## D022 VAl3(100) surface, slab thickness = 5.6 Å
PBEsol results
density of states within about 0.2 eV of the Fermi level: 0.677 states/eV per atom
spin polarisation near the Fermi level: -14.46 %
largest spin moment on one atom: 0.608 μB

## RhNi3Se8 [P-3m1], neutral Se monovacancy (V_{Se}) (next to 2 Ni and 1 Rh), supercell size: 36 atoms, reference: pure elements
r²SCAN+D3(BJ) results
formation energy: 1.45 eV

## CsVS3, (100) slab, thickness ≈ 10 Å, indices referred to the ordered cell, O substituted for the outermost S
r²SCAN results
remark: doubtful
ionization energy: 3.72 eV

## AgAuPdSn(110) surface [F-43m], slab thickness = 18.4 Å
rev-vdW-DF2 results
work function: 4.76 eV

## FeNb2Te3S3 [Cm]
MACE-MPA-0 (machine-learned potential) results
remark: doubtful: it includes the strain energy of another functional's geometry
formation energy: -0.54 eV per atom

## Y3Pd2 [P4/mbm], (100) surface, 7.7 Å film
optB88-vdW results
remark: doubtful: it includes the strain energy of another functional's geometry
surface energy: 1.35 J/m²

## brownmillerite-type Ca2Al2O5
LDA results
calculated widest gap near the Fermi level: 3.642 eV
calculated gap between filled and empty levels: 3.642 eV

## Cs2SrZn2S4 [C2/m], (010) surface, 4.1 Å film
HISS results
calculated smallest direct gap: 3.023 eV